Calculated properties

Formula & Symmetry & Functional & Remark & Result \\
\hline
InAg2BSe4 & I-4, #82 & PET-OMAD-S (machine-learned potential) & - & c44 19.06 GPa; Poisson's ratio (Hill) 0.374; isotropic aggregate VP 3.816 km s⁻¹; vt (polycrystal) 1.709 km s⁻¹; Debye temperature ΘD from the average sound velocity 202.4 K \\
Rb3TaSeTe3 & R3m & PET-OMat-S (machine-learned potential) & - & c44 6.98 GPa; Poisson's ratio (Hill) 0.307; isotropic aggregate VP 2.019 km s⁻¹; vt (polycrystal) 1.066 km s⁻¹; Debye temperature ΘD from the average sound velocity 100.6 K \\
Zn2HgMg2Se5 & R3m, #160 & PET-OMat-S (machine-learned potential) & - & c44 15.14 GPa; Poisson's ratio (Hill) 0.333; isotropic aggregate VP 3.824 km s⁻¹; vt (polycrystal) 1.915 km s⁻¹; Debye temperature ΘD from the average sound velocity 214.9 K \\
LiAg2Sb & P63/mmc, #194 & PET-OMat-S (machine-learned potential) & - & c44 6.83 GPa; largest normal-mode wavenumber at the simulation cell's Brillouin-zone center 345.9 cm⁻¹; Poisson's ratio (Hill) 0.353; isotropic aggregate VP 3.229 km s⁻¹; vt (polycrystal) 1.537 km s⁻¹; Debye temperature ΘD from the average sound velocity 187.4 K \\
WCdBa2O6 & I4/m, #87 & PET-OMAD-S (machine-learned potential) & - & c44 28.95 GPa; Poisson's ratio (Hill) 0.353; isotropic aggregate VP 4.862 km s⁻¹; vt (polycrystal) 2.318 km s⁻¹; Debye temperature ΘD from the average sound velocity 318.7 K \\
GeSi7C2 & R3m, #160 & PET-MAD-S 1.6 (machine-learned potential) & - & c44 64.89 GPa; Poisson's ratio (Hill) 0.240; estimated Vickers hardness (empirical correlation) 10.32 GPa; isotropic aggregate VP 8.180 km s⁻¹; vt (polycrystal) 4.782 km s⁻¹; Debye temperature ΘD from the average sound velocity 622.8 K \\
GaMn2Si & P4/mmm, #123 & HSE06 hybrid DFT & doubtful & c44 12.01 GPa; Poisson's ratio (Hill) 0.306; isotropic aggregate VP 4.004 km s⁻¹; vt (polycrystal) 2.115 km s⁻¹; Debye temperature ΘD from the average sound velocity 281.0 K \\
AlBa2O3Br & P4/nmm, #129 & MACE-MPA-0+D3(BJ) (machine-learned potential) & - & c44 26.29 GPa; Poisson's ratio (Hill) 0.234; isotropic aggregate VP 4.032 km s⁻¹; vt (polycrystal) 2.377 km s⁻¹; Debye temperature ΘD from the average sound velocity 297.0 K \\
Cd2Hg2S3Se & P3m1, #156 & PET-OMat-S (machine-learned potential) & - & c44 14.00 GPa; Poisson's ratio (Hill) 0.355; isotropic aggregate VP 3.402 km s⁻¹; vt (polycrystal) 1.614 km s⁻¹; Debye temperature ΘD from the average sound velocity 179.1 K \\
TiRh2Ni & P4/mmm & SevenNet-l3i5 (machine-learned potential) & - & c44 81.07 GPa; Poisson's ratio (Hill) 0.355; isotropic aggregate VP 5.639 km s⁻¹; vt (polycrystal) 2.675 km s⁻¹; Debye temperature ΘD from the average sound velocity 374.2 K \\
Al7P3Bi2Sb2 & R3m, #160 & PET-OMAD-S (machine-learned potential) & - & c44 24.72 GPa; Poisson's ratio (Hill) 0.299; isotropic aggregate VP 4.636 km s⁻¹; vt (polycrystal) 2.482 km s⁻¹; Debye temperature ΘD from the average sound velocity 279.5 K \\
T2-MgAl2C2 & P-3m1 & PET-OMAD-S (machine-learned potential) & - & c44 85.57 GPa; Poisson's ratio (Hill) 0.239; isotropic aggregate VP 9.226 km s⁻¹; vt (polycrystal) 5.404 km s⁻¹; Debye temperature ΘD from the average sound velocity 793.9 K \\
LiTi2Sb3 & P-4m2, #115 & PET-OMAD-S (machine-learned potential) & - & c44 41.35 GPa; Poisson's ratio (Hill) 0.269; isotropic aggregate VP 4.653 km s⁻¹; vt (polycrystal) 2.616 km s⁻¹; Debye temperature ΘD from the average sound velocity 321.2 K \\
AlHf2 & P63/mmc, #194 & PET-MAD-S 1.6 (machine-learned potential) & - & c44 59.21 GPa; Poisson's ratio (Hill) 0.264; isotropic aggregate VP 4.222 km s⁻¹; vt (polycrystal) 2.390 km s⁻¹; Debye temperature ΘD from the average sound velocity 292.7 K \\
Ca2LiNTe & P4/mmm, #123 & PET-MAD-S 1.6+D3(BJ) (machine-learned potential) & - & c44 51.25 GPa; Poisson's ratio (Hill) 0.177; isotropic aggregate VP 5.623 km s⁻¹; vt (polycrystal) 3.521 km s⁻¹; Debye temperature ΘD from the average sound velocity 426.6 K \\
Zr4STe7 & P3m1 & rVV10 & - & c44 5.88 GPa; Poisson's ratio (Hill) 0.322 \\
Al7Cu & P4/mmm, #123 & DFT (PBEsol) & - & c44 42.17 GPa; Poisson's ratio (Hill) 0.328; isotropic aggregate VP 6.400 km s⁻¹; vt (polycrystal) 3.241 km s⁻¹; Debye temperature ΘD from the average sound velocity 434.5 K \\
Ga2InTeSe2 & P3m1, #156 & MACE-MPA-0+D3(BJ) (machine-learned potential) & - & c44 11.88 GPa; Poisson's ratio (Hill) 0.253 \\
Zn2Mg5O7 & I4/mmm, #139 & PET-MAD-S 1.6+D3(BJ) (machine-learned potential) & - & c44 133.5 GPa; Poisson's ratio (Hill) 0.216; isotropic aggregate VP 8.456 km s⁻¹; vt (polycrystal) 5.088 km s⁻¹; Debye temperature ΘD from the average sound velocity 797.3 K \\
LaSrNS & R3m, #160 & PET-MAD-S 1.6 (machine-learned potential) & - & c44 52.33 GPa; Poisson's ratio (Hill) 0.241; isotropic aggregate VP 5.160 km s⁻¹; vt (polycrystal) 3.013 km s⁻¹; Debye temperature ΘD from the average sound velocity 353.2 K \\
HfLu2MgO6 & R-3, #148 & PET-OMAD-S (machine-learned potential) & - & c44 73.22 GPa; Poisson's ratio (Hill) 0.228; isotropic aggregate VP 5.288 km s⁻¹; vt (polycrystal) 3.138 km s⁻¹; Debye temperature ΘD from the average sound velocity 444.8 K \\
Pd8Re & I4/mmm, #139 & GFN1-xTB (tight binding) & - & c44 39.89 GPa; Poisson's ratio (Hill) 0.395; isotropic aggregate VP 3.928 km s⁻¹; vt (polycrystal) 1.637 km s⁻¹; Debye temperature ΘD from the average sound velocity 219.2 K \\
Au3RbSi & R3m, #160 & PET-OMat-S (machine-learned potential) & - & c44 6.08 GPa; Poisson's ratio (Hill) 0.400; isotropic aggregate VP 2.785 km s⁻¹; vt (polycrystal) 1.137 km s⁻¹; Debye temperature ΘD from the average sound velocity 132.7 K \\
Tl2La2SSe3 & P3m1, #156 & PET-OMAD-S (machine-learned potential) & - & c44 18.92 GPa; Poisson's ratio (Hill) 0.395; isotropic aggregate VP 2.741 km s⁻¹; vt (polycrystal) 1.144 km s⁻¹; Debye temperature ΘD from the average sound velocity 124.0 K \\